{"compound": "H-passivated GaP(001) with a 2×2 reconstruction", "system": "neutral N atom on P's site, each dimer carrying one hydrogen atom, supercell area 1.18 nm²", "method": "r²SCAN+rVV10", "mean length of the N atom's bonds to the host (in the top atomic layer (a covered site)) [Å]": 2.03, "mean length of the N atom's bonds to the host (in the top atomic layer (a threefold site next to one anion)) [Å]": 1.87, "mean N–host bond distance with N in the 3rd atomic layer [Å]": 2.01, "d̄_N-host, fifth atomic layer [Å]": 2.04, "mean length of the N atom's bonds to the host (in the seventh atomic layer) [Å]": 2.04, "mean N–host bond length in the ninth atomic layer [Å]": 2.05}